Simulation summary

Within rev-vdW-DF2, Au₂HgSiS₃Te [Cm] (remark: doubtful: it relaxed to a cell whose proportions differ from the given one's by over 8%) is found to have a calculated direct band gap of 0.051 eV.
Ca₂NCl [R3̄m] was studied in DFT (PBEsol), where its calculated direct band gap equals 2.242 eV.
FeRu3Cu2Al6 [I4mm] was studied in DFT (PBEsol), where its mean atomic volume equals 12.8 Å³ per atom.
Within DFT (PBEsol), TiTa₄ [R3̄m] is found to have an elastic stiffness coefficient c33 of 271.3 GPa, an elastic stiffness coefficient c44 of 48.70 GPa, an orientationally averaged unscreened plasma frequency of 6.296 eV, an in-plane Drude plasma frequency of 6.283 eV, a free-carrier plasma energy in the c direction of 6.322 eV and a directionally averaged resistivity–mean free path product of 5.682 10⁻¹⁶ Ω m².
Within DFT (r2SCAN), YPdP [P6₃/mmc] ((0001) in-plane biaxial strain of +3%) is found to have a lattice parameter along the a axis of 4.271 angstrom, a unit-cell parameter c of 7.359 angstrom, a ρ of 6.465 g/cm³, a mean nearest-neighbour distance of 2.669 angstrom, a smallest first-neighbour distance of palladium of 2.466 angstrom and a longest center-to-vertex distance in the Pd coordination polyhedron of 2.466 angstrom.
Ba₃CaMg₂ [P4/mmm] was studied in AM05, where its formation energy equals -0.02 eV atom⁻¹.
Within r2SCAN+D4, LaLuCu₂O₂Se₂ [P4mm] is found to have a mean atomic volume of 16.7 Å³ per atom.
Within DFT (LDA), ReO3-type CaZrF₆ is found to have a formation energy of -4.05 eV atom⁻¹.
Within OFR2, Mg₃ZnO₄ [C2/m] ((100) in-plane biaxial strain of +1.5%) is found to have a calculated bandgap of 3.23 eV.
Within DFT (r2SCAN), HfTaB₄ [P6/mmm] is found to have a mean atomic volume of 9.5 Å³ per atom.
MoGe₂C₃ [P3m1] was studied in hybrid DFT (HSE06), where its calculated bandgap equals 0.00 eV.
Within MACE-MPA-0 (machine-learned potential), LuOH [R3̄m] is found to have a formation energy of -2.45 eV atom⁻¹.
Within PET-OMAD-S (machine-learned potential), Sc₄Sb₃Se [Pm3̄m] is found to have a formation energy of -1.17 eV atom⁻¹.
Nb₂Mn₃Ge [R3̄m] was studied in r2SCAN+rVV10, where its net spin moment equals 0.78 μB per atom.
chalcopyrite CuBSe2 [I-42d] (-1.5% uniaxial strain along [001]) was studied in DFT (PBEsol), where its mean atomic volume equals 16.5 Å³ per atom.
In3Al2P2Sb3 [R3m] (-1.5% uniaxial strain along [1-100]) was studied in DFT (r2SCAN), where its strain energy per atom equals 1.249 meV/atom and its applied uniaxial stress (σ > 0 for tension) equals -1.012 GPa.
Within rVV10, Sn₂S₂SeTe [P3m1] (+1% [11̄00] uniaxial strain, lateral dimensions fixed) (remark: without LO-TO splitting) is found to have a top zone-centre optical mode of 279 1/cm.
Within DFT (r2SCAN), CaAu₂P [Cm] is found to have a formation energy of -0.68 eV atom⁻¹.
CdZn₄Se₄Te [Imm2] (pressurized to 1 GPa) was studied in DFT (PBEsol), where its mean atomic volume equals 24.1 Å³ per atom.
BaBTe3 [P1] was studied in mBEEF, where its calculated bandgap equals 1.06 eV.
Within DFT (r2SCAN), YAsS₂ [Cm] is found to have a formation energy of -1.48 eV atom⁻¹.
CdCN₂ [R3̄m] was studied in hybrid DFT (HSE06), where its average DOS within approximately ±0.2 eV of the Fermi level equals 0.063 states/eV per atom.
Within r2SCANh, TlNa₂CuO₂ [I4mm] is found to have a calculated bandgap of 0.78 eV.
Cs₂GeF₂Cl₄ [I4/mmm] was studied in DFT (r2SCAN), where its mean atomic volume equals 28.4 Å³ per atom.